## tetragonal Au2USi2 in #129
mBEEF results
remark: not the ground state
magnetization M: 0.55 μB/atom

## rhombohedral KGdSe2 in #166
WC results
magnetization M: 1.75 μB/atom

## Y2MnZrS6 in R3, spins up-up-down
GAM results
magnetization M: 0.17 μB/atom

## Al2CoCu2 in I4/mmm
r2SCAN results
magnetization M: 0.12 μB/atom

## trigonal Ni3PdPt2 in #156
r2SCAN+rVV10 results
magnetization M: 0.59 μB/atom

## tetragonal Pd3RhFe4 in #123
HSE06 results
magnetization M: 1.95 μB/atom

## MnCo2B4 in Immm, spins up-down-up-down
PBEsol results
magnetization M: 0.00 μB/atom

## cubic Pd7Fe in #225, (110) biaxial strain, ε = +1.5%
PBEsol results
magnetization M: 0.65 μB/atom

## tetragonal CoBa2F6 in #139
r2SCAN results
magnetization M: 0.33 μB/atom

## orthorhombic CuFe2Ba3O8 in #47
r2SCAN-L results
magnetization M: 0.55 μB/atom

## Ba2LaRuO6 in P-1
PBEsol results
magnetization M: 0.30 μB/atom

## orthorhombic Ni6Co2FeMn3 in #25, (001) biaxial strain, ε = -2%
PBEsol results
magnetization M: 1.26 μB/atom

## W2MnPd9 in P4/mmm
r2SCAN results
magnetization M: 0.60 μB/atom

## hexagonal Pd5Co in #187, (0001) biaxial strain, ε = +1.6%
MVS results
magnetization M: 0.65 μB/atom

## rhombohedral Mn3VSe6 in #148, +1.6% biaxial (0001) strain at constant perpendicular cell length
PBEsol results
magnetization M: 0.99 μB/atom

## hexagonal AlGaMn4N2 in #187, at the lattice parameters of Ti4GaAlN2
r2SCAN results
magnetization M: 1.73 μB/atom

## monoclinic Ni3SbI3 in #6, at the lattice parameters of Zn3SbI3
PBEsol+SOC results
magnetization M: 0.24 μB/atom

## orthorhombic Co7Ni2 in #71, (100) biaxial strain, ε = +2%
N12 results
magnetization M: 1.36 μB/atom

## Hf3TiFe8 in R3m, -1.5% biaxial strain in the (10-10) plane
PBEsol results
remark: doubtful
magnetization M: 0.95 μB/atom

## hexagonal Fe7Mo in #187
AM05 results
magnetization M: 0.10 μB/atom

## monoclinic CoAuNa2O4 in #6, (100) biaxial strain, ε = +1%
HSE06 results
magnetization M: 0.00 μB/atom

## CmS2 in P21/m, +1.6% uniaxial strain along [001], other dimensions held
MS1 results
magnetization M: 0.00 μB/atom

## Fe3As2O8 in P-1, -2% biaxial strain in the (001) plane
PBEsol results
magnetization M: 0.92 μB/atom

## tetragonal VMgF6 in #123, ordering with P4/mmm symmetry, 67% of pairs unlike
MVS results
magnetization M: 0.13 μB/atom

## monoclinic H4CoO2Br2 in #12
PBEsol+SOC results
magnetization M: 0.33 μB/atom

## tetragonal distrontium iridium tetroxide in #123, (100) biaxial strain, ε = -3%
r2SCAN results
magnetization M: 0.00 μB/atom
observed: unstrained Sr2IrO4 (K2NiF4 type): saturation moment per atom 0.02 μB (in a saturating field, weak ferromagnetism of canted antiferromagnet, isothermal magnetisation)

## monoclinic IrCs4S4 in #12
TASK results
remark: not the ground state
magnetization M: 0.33 μB/atom

## orthorhombic Pt2Ni3Co5 in #38
HSE06 results
magnetization M: 1.32 μB/atom

## Pb2VMo2Se10 in P-3m1
OFR2 results
magnetization M: 0.08 μB/atom

## SrCo2Mn2O8 in R-3
PBE+U results
magnetization M: 0.00 μB/atom

## rhombohedral Fe2AsI in #160, at 1.5 GPa
rev-vdW-DF2 results
magnetization M: 0.50 μB/atom

## CdVF6 in Fm-3m, spins alternating (111) planes
PBEsol results
magnetization M: 0.00 μB/atom